Q: What does PBEsol give for 3-atom platinum cluster on the (111) surface of rhodium (lowest form found, unreacted with the surface) (remark: the same calculation in r2SCAN+rVV10 missed its lab check)?
A: The energy gain per atom on clustering of isolated adatoms (positive if clustering is favourable) is 0.46 eV, the E_detach (one atom to an isolated adatom) is 0.93 eV and the energy per atom above the bulk-metal reference is 0.72 eV.

Task: estimate the LDA on r²SCAN+rVV10 geometries result for a free-standing (01-11) La2O3 slab (hexagonal, P-3m1) comprising 6 cation layers (indexed on a 3.9 × 3.9 × 6.1 Å cell, 2×1 cell, with 3 HF taken up on each face per 55 Å² cell) (remark: not checked against measurements; sensitive to the arrangement of H).
Answer: absolute value of the vacuum-level discontinuity across the film 0.01 eV

Task: estimate the rev-vdW-DF2 result for ScCp3 adsorbed on Al/Sc-terminated Al3Sc(111) precovered with 6.9 H per nm² (2.03 nm² cell) (remark: the surface itself rearranges; the search may have missed a lower arrangement of the layer).
Answer: Bader charge on the adsorbate (net) -0.15 e, change in surface work function after adsorption -0.97 eV and highest unscaled harmonic adsorbate frequency ω_max 3162 cm^-1

Task: estimate the LC-ωPBE-D3(BJ)/SMD//B3LYP-D4 result for the aqueous cleavage of the Si-O bond of Si(OH)3-OH by water (helped by F⁻) (3 further explicit waters, etchant at 1 mol/L, associative path) (remark: this method missed its lab check).
Answer: Gibbs energy of activation at 25 °C taken as the largest increase from the reactants or any preceding minimum 82.0 kJ mol⁻¹ and log10 of the reaction rate per bond in 1/s from the Eyring equation at 25 °C with 1 M etchant -1.6

Q: What does ωB97M-V//ωB97X-D3(BJ) give for the gas-phase dissociation CoCp(CO)(SMe2) → CoCp(SMe2) + CO (remark: not checked against measurements; a ground state's spin is unsure)?
A: The bond dissociation energy at 0 K is 0.99 eV.

Task: estimate the DD-RSH-CAM result for substitutional Ba on the Sb site (BaSb) in α-Sb2Te3.
Answer: distance between Ba and its nearest neighbor Te in the -1 charge state 3.32 Å and off-centre displacement of the Ba atom at charge -1 0.14 Å

Task: estimate the r²SCAN on HSE06 geometries result for a Sc–W defect pair (ScHf–WHf) in m-HfO2 (charge 0, spin 1/2, about C1 symmetry, nucleus: Sc with 7 O at 2.05 to 2.31 Å, part of the defect, 3.26 Å from the atom with the most spin).
Answer: net spin within the atom's Voronoi cell 0.002 electrons

Q: What does r²SCAN give for a Si–Y defect pair (SiZr–YZr) in monoclinic ZrO2 (charge -1, atom: Si with 4 O at 1.64 to 1.70 Å, part of the defect)?
A: The Si Bader charge q (ground state) is 3.15 e.

Task: estimate the RPBE result for interstitial B at the coincidence heterointerface joining Al-terminated θ-phase CuAl2(001) to N-terminated WC-structured TaN(0001) (one solute atom per 1.08 nm², matched at 3:15 surface cells, rotated by 15°, TaN strained by 0.1% and -3.7%) (remark: the same calculation in r2SCAN missed its lab check; an idealized interface, with no sites tried inside the TaN; may depend strongly on the coverage; the conductor would break within itself first; the fracture surfaces are metastable).
Answer: Rice-Wang strengthening energy per solute atom (positive = strengthening, negative = embrittling), solute remaining on the TaN surface -1.92 eV

Task: estimate the rev-vdW-DF2//r²SCAN+rVV10 result for ZnEt2 adsorbed on hydroxylated MgO(111), with 13.1 bridging OH per nm² (coverage 1.09 per nm², intact) (remark: not checked against measurements).
Answer: ΔE_ads (negative means binding) -0.48 eV

Q: What does PBE0-D3(BJ)//ωB97X-D3(BJ) give for the reactant complex of the gas-phase protolysis MoH2(EtCp)2 + CH3OH → MoH(CH3O)(EtCp)2 + H2 (singlet) (remark: not checked against measurements)?
A: The enthalpy relative to the separated reactants at 298 K is -31.2 kJ mol⁻¹.

Q: What does rev-vdW-DF2 give for an ordered monolayer of the phosphonic acid C12H27O3P (R-PO(OH)2 → RPO3H* + ½ H2, R = dodecyl) on bare WC(0001), ending in W (4.55 molecules per nm², 1 per cell)?
A: The no. of gauche bonds in tails is 0 per cell, the average number of molecule–surface bonds is 3 per molecule and the mean O_ads–W_surf bond length is 2.25 Å.

Q: What does r²SCAN give for a periodically ordered alloy containing 1 Cu_W per 16 W lattice sites in W in Im-3m, no. 229 (neutral W15Cu cell of symmetry Pm-3m, in tension along [100], other stresses relaxed)?
A: The lateral strain ε_lat normal to the plane containing the load axis and [010] at 1% longitudinal tensile strain is -0.3 %, the lateral strain ε_lat normal to the plane containing the load axis and [010] at 2.5% longitudinal tensile strain is -0.7 %, the lateral strain ε_lat normal to the plane containing the load axis and [010] at 5% longitudinal tensile strain is -1.4 %, the lateral strain ε_lat normal to the plane containing the load axis and [010] at 7.5% longitudinal tensile strain is -2.2 %, the lateral strain ε_lat normal to the plane containing the load axis and [010] at 10% longitudinal tensile strain is -3.0 % and the lateral strain ε_lat normal to the plane containing the load axis and [010] at 12.5% longitudinal tensile strain is -3.9 %.

Task: estimate the r²SCAN+rVV10 result for monolayer WS2 with an adsorbed Re_4 cluster (lowest form found, unreacted with the surface) (remark: this method missed its lab check; the intact adatom is only metastable; rests on an intact structure that is metastable against reacting with the surface).
Answer: energy gain per atom on clustering of isolated adatoms (positive if clustering is favourable) 2.95 eV

Task: estimate the r²SCAN ΔSCF result for a Ga–N defect pair (GaSi–NC) in 4H-SiC in P63mc, no. 186 (4H polytype, charge 0, on the Si site with 4 C at 1.89 to 1.90 Å and the C site with 4 Si at 1.88 to 1.90 Å, atom: Ga with 3 C at 1.97 Å and 1 N at 2.09 Å, part of the defect) (remark: such values missed their lab check, which had only other elements).
Answer: Ga 2p core-level binding energy shift relative to substitutional Ga on the Si site in charge state -1 0.96 eV, initial-state term of ΔEB(Ga 2p) (reference: Ga on the Si site, defect charge -1) 0.86 eV and Ga 2p XPS shift due to final-state effects (referenced to gallium substituting for silicon in the -1 charge state) 0.10 eV

Task: estimate the ωB97M-V/SMD//B3LYP-D4 result for the aqueous cleavage of the Hf-O bond of HfF3-OHf(OH)3 (a cluster model of HfO2) by HF2⁻ (3 further explicit waters, etchant at 1 mol/L, a path on which the metal first binds the new group) (remark: this method missed its lab check; the change with temperature is unreliable; the metal has fewer neighbors than in many solids, so may react far more easily than its film; the metal may hold too few waters; ωB97M-V's barriers on metals are below measured ones; forms with a further bridge, which can be much lower, were left out).
Answer: Gibbs energy of activation at 80 °C taken as the largest increase from the reactants or any preceding minimum 57.5 kJ mol⁻¹ and log10 of the reaction rate per bond in 1/s from the Eyring equation at 80 °C with 1 M etchant 4.4